First-principles data

According to ωB97M-V/C-PCM//B3LYP-D4, the aqueous cleavage of the Si-Si bond of Si(SiH3)F2-SiH3 (a cluster model of silicon) by OH⁻ (6 further explicit waters, etchant at 1 mol/L, associative path) (remark: this method missed its lab check; the vibrations don't confirm a saddle) has a Gibbs energy barrier at 25 °C (largest rise from the reactants or any minimum reached first) of 38.1 kJ/mol and a log10 of the Eyring rate per bond in s⁻¹ (25 °C, 1 mol/L of etchant) of 6.1.
At the LC-ωPBE-D3(BJ)/SMD//B3LYP-D4 level, the Si-H bond of Si(OSiH3)3-H, a model cluster for native silicon oxide, oxidized by aqueous Br2 (oxidation in a single elementary step, 1 molar etchant, 3 more waters included explicitly) (remark: this method missed its lab check) shows a Gibbs energy barrier at 25 °C (largest rise from the reactants or any minimum reached first) of 65.1 kJ/mol and a log10 of the Eyring rate per bond in s⁻¹ (25 °C, 1 mol/L of etchant) of 1.4.